The Mössbauer hyperfine parameters of 121Sb in ordered TiSb₀.₅P₀.₅ (space group R3m) was studied in r2SCAN, where its antimony isomer shift referenced to InSb equals 0.77 mm/s, its electric quadrupole interaction parameter eQV_zz for antimony equals 2.21 mm/s, its electric field gradient Vzz at Sb equals -5.04 ×10²¹ V/m² and its ηQ(Sb) equals 0.00.